compound & space group & system & theory & remark & result \\
\hline
monoclinic InGaZnO4 & P2/m, monoclinic & Al dopant on a Zn site adjacent to a missing Zn atom (AlZn–VZn), Ga and Zn ordered in rows, charge -1, atom: Al with 5 O at 1.81 to 1.97 Å, part of the defect & PBEsol ΔSCF on r2SCAN geometries & such values missed their lab check, which had only other elements & Al 2p binding energy minus that of aluminum substituting for gallium in charge state 0 -0.20 eV \\
bare Ru(0001) surface & - & reaction [C7H5O]* + HfCp(NMe2)3 → NMe2* + [C7H5O]Hf(C5H5)(NMe2)2* (HfCp(NMe2)3 = (cyclopentadienyl)tris(dimethylamido)hafnium) at a full inhibitor layer of benzaldehyde (bound by benzaldehyde → C7H5O* + ½ H2; 2.5 per nm²), less one molecule per cell,, 10 Pa gas pressure, 1.57 nm² cell & transition-state theory on optB88-vdW//r2SCAN+rVV10 & not checked against measurements; an unconfirmed saddle; with estimated vibrations & log10 of the forward rate constant from the adsorbed state (s⁻¹) at 250 °C -4.2 \\
low-cristobalite SiO2 (101) facet terminated by single silanols at 4.9/nm² & - & N atom (in C9H16HfN2; bonded to 2 C and Hf; accepting an H bond from O) of the adsorbed product of the step O-Hf(C5H5)(NMe2)2* + H → O-Hf(C5H5)(NMe2)(NMeCH2)* + H2 (earlier: HfCp(NMe2)3 binds at O-H and loses NMe2 as HNMe2), 0.61 nm⁻² coverage & HSE06 ΔSCF on r2SCAN+rVV10 geometries & not checked against measurements; the product may have lower forms & XPS N 1s chemical shift referenced to N bonded to 2 C and one Hf in gaseous tris(dimethylamido)cyclopentadienylhafnium 0.60 eV \\
amorphous HfO2 with 6.7 F per nm² & - & reaction HfCl* + F* + HCl(g) → HfCl2* + HF(g) at a top Hf atom (originally bonded to 5 F and 1 O), 1.19 nm² cell & ωB97M-V//r2SCAN+rVV10 & not checked against measurements; a state may be metastable; one patch of a glass that a learned potential made; the surface is metastable, as it has a lower form & ΔE_uptake of the ligand 0.23 eV \\
diamond cubic Si & Fd-3m & B on Si's site next to In on Si's site, charge -1, spin 1/2, about C3v symmetry, nucleus: Si with 1 B at 2.04 Å and 3 Si at 2.39 Å, 2.04 Å from the atom with the most spin, mean of 3 alike & r2SCAN on HSE06 geometries & - & Voronoi spin population of the atom 0.010 electrons \\